compound  symmetry  functional  result
C24H20N2O10Pb2  P-1  r2SCAN+rVV10  number of 2p electrons per nitrogen atom in filled states 3.6; occupied N 2p band centre relative to the VBM -2.86 eV; number of 1s electrons per hydrogen atom in filled states 0.6; occupied H 1s band centre relative to the VBM -4.96 eV; number of 6s electrons per lead atom in filled states 1.9; occupied Pb 6s band centre relative to the VBM -5.33 eV
F7Mg2Na3  I4/mmm, no. 139  DFT (r2SCAN)  hole eff. mass (ab plane) 8.0 m₀; m_h* (∥ c) 4.9 m₀
As2NaPa  R-3m, no. 166  r2SCAN+rVV10  electron effective mass 5.20 m₀
HfTi2B6  P6/mmm  DFT (r2SCAN)  magnitude of the Ti quadrupole coupling constant 14.6 MHz; maximum titanium nuclear quadrupole resonance (NQR) frequency 3.12 MHz; electric field gradient (EFG) V_zz at boron nuclei -0.32 ×10²¹ V/m²; EFG asymmetry parameter η at the B site 0.54; magnitude of the B quadrupole coupling constant 0.312 MHz; maximum boron nuclear quadrupole resonance (NQR) frequency 0.164 MHz